DFT results

According to detailed balance with unit sticking on rev-vdW-DF2, SiH3N(CH3)2* on NiSi(010) (Ni/Si termination, cell with b < a < c) (remark: this method missed its lab check on binding energies; some starts fell apart, so it may be short-lived) has a log10 of the desorption rate constant in s⁻¹ at 200 °C of 1.1, a log10 of the desorption rate constant in s⁻¹ at 300 °C of 4.2 and a log10 of the desorption rate constant in s⁻¹ at 400 °C of 6.4.
According to detailed balance with unit sticking on RPBE//rev-vdW-DF2, AlHF2 adsorbed on Al/Ru-terminated RuAl(110) (remark: the same calculation in rev-vdW-DF2 missed its lab check on binding energies) has a log10 of the desorption rate constant in s⁻¹ at 200 °C of -4.7, a log10 of the desorption rate constant in s⁻¹ at 300 °C of -1.0 and a log10 of the desorption rate constant in s⁻¹ at 400 °C of 1.6.
According to detailed balance with unit sticking on RPBE//rev-vdW-DF2, MoOI(ads) on Mo5Si3(110) with Si termination (remark: the same calculation in rev-vdW-DF2 missed its lab check on binding energies) has a log10 of the desorption rate constant in s⁻¹ at 200 °C of -21.8, a log10 of the desorption rate constant in s⁻¹ at 300 °C of -14.7 and a log10 of the desorption rate constant in s⁻¹ at 400 °C of -9.7.
According to detailed balance with unit sticking on r2SCAN+rVV10//rev-vdW-DF2, AlCp adsorbed on Al-terminated Ni2Al3(10-11) (remark: the same calculation in rev-vdW-DF2 missed its lab check on binding energies) has a log10 of the desorption rate constant in s⁻¹ at 200 °C of -4.0, a log10 of the desorption rate constant in s⁻¹ at 300 °C of -0.6 and a log10 of the desorption rate constant in s⁻¹ at 400 °C of 1.7.
At the detailed balance with unit sticking on r2SCAN+rVV10//rev-vdW-DF2 level, CH3CCH adsorbed on the Rh(100) surface (remark: the same calculation in rev-vdW-DF2 missed its lab check on binding energies) shows a log10 of the desorption rate constant in s⁻¹ at 200 °C of -20.8, a log10 of the desorption rate constant in s⁻¹ at 300 °C of -14.1 and a log10 of the desorption rate constant in s⁻¹ at 400 °C of -9.5.
At the detailed balance with unit sticking on r2SCAN+rVV10//rev-vdW-DF2 level, CH2CCHNCH2 adsorbed on Al/Cu-terminated θ-CuAl2(101) (remark: the same calculation in rev-vdW-DF2 missed its lab check on binding energies) shows a log10 of the desorption rate constant in s⁻¹ at 200 °C of -11.4, a log10 of the desorption rate constant in s⁻¹ at 300 °C of -6.0 and a log10 of the desorption rate constant in s⁻¹ at 400 °C of -2.2.
According to detailed balance with unit sticking on rev-vdW-DF2, SiF2* on tetragonal MoSi2(110) (Mo/Si termination) (remark: this method missed its lab check on binding energies) has a log10 of the desorption rate constant in s⁻¹ at 200 °C of -5.3, a log10 of the desorption rate constant in s⁻¹ at 300 °C of -1.6 and a log10 of the desorption rate constant in s⁻¹ at 400 °C of 1.0.
At the detailed balance with unit sticking on RPBE//rev-vdW-DF2 level, O2(ads) on NiAl(100) with Al termination (remark: the same calculation in rev-vdW-DF2 missed its lab check on binding energies; some starts fell apart, so it may be short-lived) shows a log10 of the desorption rate constant in s⁻¹ at 200 °C of -18.3, a log10 of the desorption rate constant in s⁻¹ at 300 °C of -12.3 and a log10 of the desorption rate constant in s⁻¹ at 400 °C of -8.2.
According to detailed balance with unit sticking on r2SCAN+rVV10//rev-vdW-DF2, HfI4 adsorbed on HfN(100) exposing both Hf and N atoms (remark: the same calculation in rev-vdW-DF2 missed its lab check on binding energies) has a log10 of the desorption rate constant in s⁻¹ at 200 °C of -39.3, a log10 of the desorption rate constant in s⁻¹ at 300 °C of -29.3 and a log10 of the desorption rate constant in s⁻¹ at 400 °C of -22.3.
According to detailed balance with unit sticking on rev-vdW-DF2, HCN adsorbed on the Ir(100) surface (remark: this method missed its lab check on binding energies) has a log10 of the desorption rate constant in s⁻¹ at 200 °C of -6.6, a log10 of the desorption rate constant in s⁻¹ at 300 °C of -2.4 and a log10 of the desorption rate constant in s⁻¹ at 400 °C of 0.5.
According to detailed balance with unit sticking on rev-vdW-DF2, AlH2(Me-amd) adsorbed on Cu(111) (Me-amd: N,N'-dimethylacetamidinate) (remark: this method missed its lab check on binding energies; some starts fell apart, so it may be short-lived) has a log10 of the desorption rate constant in s⁻¹ at 200 °C of 7.5, a log10 of the desorption rate constant in s⁻¹ at 300 °C of 9.6 and a log10 of the desorption rate constant in s⁻¹ at 400 °C of 11.0.
At the detailed balance with unit sticking on rev-vdW-DF2 level, Ta(CH3O)5 adsorbed on N-terminated ε-TaN(10-11) (remark: this method missed its lab check on binding energies; some starts fell apart, so it may be short-lived) shows a log10 of the desorption rate constant in s⁻¹ at 200 °C of -25.8, a log10 of the desorption rate constant in s⁻¹ at 300 °C of -17.4 and a log10 of the desorption rate constant in s⁻¹ at 400 °C of -11.6.